When CH3NCH2 adsorbed on Si-terminated Mo5Si3(110) is calculated with rev-vdW-DF2 (remark: this method missed its lab check on binding energies), the adsorption free energy in the harmonic approximation at 200 °C and 10 Pa is -0.86 eV, the adsorption free energy in the harmonic approximation at 300 °C and 10 Pa is -0.57 eV and the adsorption free energy in the harmonic approximation at 400 °C and 10 Pa is -0.29 eV.

We ran DFT-PBEsol on C in place of O in the a-ZrO₂ stack between TiN(001) electrodes, with an added 5.2 O/nm² (site coordinated to 1 Ti and 2 Zr, 1.0 Å from the electrode's surface plane at interface 1, 8.6×10¹³ cm⁻²) (remark: one site in one model; the defect moves or rebonds away from this site; includes another atom's leaving its site) and found that its Bader electron transfer from the defect to the electrode is 0.17 and its net Bader charge of the C atom is -0.55 e.

We ran optB88-vdW//rev-vdW-DF2 on the reaction Sc(CH3NCH2)* → Sc* + CH3NCH2* on Sc/Si-terminated ScSi(010) (axes c < a < b) (remark: the same calculation in rev-vdW-DF2 missed its lab check) and found that its forward barrier E_a,fwd, referenced to the adsorbed reactant is 1.82 eV.

We ran LC-ωPBE-D3(BJ)/SMD//B3LYP-D4 on Ga–N bond cleavage in GaF₂(H₂O)-NHGa(OH)₂(H₂O) (a cluster model of GaN) by HF₂⁻ in aqueous solution (3 additional explicit H₂O, etchant at 1 mol L⁻¹, path starting with binding of the new group at the metal center) (remark: this method missed its lab check; rough, as its top isn't a saddle; the metal has fewer neighbors than in many solids, so may react far more easily than its film; the metal may hold too few waters; ωB97M-V's barriers on metals are below measured ones; forms with a further bridge, which can be much lower, were left out) and found that its activation free energy at 25 °C (largest rise from the reactants or any earlier minimum) is 60.6 kJ mol⁻¹ and its common logarithm of the transition-state theory (TST) rate per bond per second in 1 molar etchant at 25 °C is 2.2.

We ran ωB97M-V//ωB97X-D3(BJ) on the gas-phase dissociative ionization e⁻ + Zr(OMe)4(PH3) → Zr(OMe)4⁺ + PH3 + 2 e⁻ (remark: not checked against measurements) and found that its thermochemical threshold at 0 K is 9.07 eV.

We ran DD-r2SCAN on Be on Si's site next to Mg on Si's site in 4H-SiC (space group P63mc) (on the quasi-cubic site of Si and the quasi-cubic site of Si, net spin 0 μB at charge -2 and 1 μB at charge -3, in a metastable form at charge -3) (remark: the spin is unsure; the pair isn't bound at some charges; such values missed their lab check) and found that its spectral width of the emission at T = 0 K (e⁻ capture, initial q = -2) is 0.40 eV and its full width at half maximum of the emission band at 0 K for hole capture at charge -3 is 0.35 eV.

We ran DFT-r2SCAN on Pt substituted at the Ti position in non-crystalline Ti₃₈B₂₅N₃₇ (averaged over the different sites) (remark: not checked against measurements; a learned potential made the glass; sites were chosen for an easy hop of the host's atom) and found that its vacancy exchange barrier with a neighboring Ti vacancy is 0.87 eV.

We ran optB86b-vdW on r2SCAN geometries on In diffusing by the vacancy mechanism in niobium monocarbide (NbC) (space group Fm3̄m) (substituting for C, as a complex with a vacant C site) (remark: not checked against measurements) and found that its solute–vacancy binding energy (positive = attractive) is -0.06 eV.